Calculated properties

## Si–Si bond-breaking reaction between OH⁻ and SiH2(OH)-Si(SiH3)(GeH3)2, a cluster model for SiGe, in water, 3 further explicit waters, etchant at 1 mol/L, direct path with no adduct
ωB97M-V/C-PCM//B3LYP-D4 results
remark: this method missed its lab check
ΔGRC relative to isolated reactants (T = 25 °C): -11.5 kJ mol⁻¹
Gibbs energy of activation Δ‡G at 25 °C for step 1 (silicon–oxygen bond formation, silicon–silicon bond cleavage and hydrogen transfer) referenced to the separated reactants: 52.0 kJ mol⁻¹
ΔG(INT) relative to isolated reactants (bond cleaved, new group on central atom, T = 25 °C): -52.6 kJ mol⁻¹
TS2 free energy referenced to the free reactants (H-transfer step, T = 25 °C): -25.5 kJ mol⁻¹
product-complex free energy at 25 °C, referenced to the free reactants: -89.9 kJ mol⁻¹